Computed values

Q: What does r²SCAN give for monoclinic La31SnO32Se8S16 (Cm)?
A: The calculated band gap E_g is 1.2 eV.

Q: What does r2SCAN, for its lowest face give for monoclinic CeZr3C2N2 (P21/m)?
A: The surface formation energy per unit area is 0.89 J/m² and the WF is 1.78 eV.

Q: What does r²SCAN give for hexagonal CrRh2 (P63/mmc)?
A: The mass density is 10.58 g/cc, the energy above the lowest-energy combination of other phases is 53 meV atom⁻¹, the atomisation energy per atom is 4.89 eV per atom and the DOS at the Fermi level is 0.79 per eV per atom.

Q: What does r²SCAN give for the rhombohedral Ti2TcFe (01-18) surface (R-3m)?
A: The electron work function is 4.6 eV.

Q: What does r²SCAN give for the orthorhombic AlSi2C2N (010) surface (Cmc21)?
A: The surface energy per unit area is 2.5 J/m².

Q: What does r²SCAN give for the tetragonal AgBiF4 (100) surface (P4/mmm)?
A: The surface energy per unit area is 0.4 J/m².

Q: What does r²SCAN give for orthorhombic NaPd3Si2 (Imma)?
A: The bulk modulus B is 120 GPa.

Q: What does r²SCAN give for the (10-1) surface of monoclinic Al2O3 (aluminum(III) oxide) (C2/c)?
A: The surface energy per unit area is 1.6 J/m².
Experiment gives Al2O3 (phase not stated) a mean surface energy of 0.905 J/m² (polycrystal).

Task: estimate the r²SCAN result for Rb2Si4O9 (P63/m).
Answer: modulus of elasticity in shear 71 GPa and Young's modulus 173 GPa
Measurements on Rb2Si4O9 (amorphous) find a shear modulus of 18.2 GPa.

Q: What does r2SCAN+rVV10 give for orthorhombic Ag (metallic silver) (Pmmm)?
A: The E_f is 0.1 eV per atom.

Q: What does r2SCAN+rVV10 give for β-disilver telluride (P21/c)?
A: The modulus of elasticity in shear is 13 GPa and the Young's modulus is 36 GPa.

Task: estimate the r²SCAN result for tetragonal TiNi6Pt4ZnAl8 (I-4).
Answer: magnetization M 0.0 μ_B/atom